We ran optB88-vdW on a neutral Cu-site vacancy (site 1 of 2) in Al1 Cu3 Te4 (space group I-42m) (32-atom cell, from the pure elements) (remark: doubtful: it includes the strain energy of another functional's geometry) and found that its formation energy E_f is 0.54 eV.
We ran DFT (r2SCAN) on Ba1 O2 S1 Sn1 (space group P4/mmm) and found that its crystal density is 5.946 g/cm³, its average nearest-neighbor distance is 2.368 Å, its average distance d_avg from O to the 2 nearest atoms is 2.118 Å and its average distance d_avg from S to the 2 nearest atoms is 2.490 Å.
We ran PET-MAD-S 1.6 (machine-learned potential) on H6 Ir1 Na1 Ra1 (space group F-43m) and found that its bulk modulus B is 34 GPa.
When a (110)-oriented Ba3 Mg2 surface (space group P4/mmm) (12.1 Å film) is calculated with N12, the D(E) averaged from about 0.2 eV below to about 0.2 eV above EF is 1.262 states/eV per atom.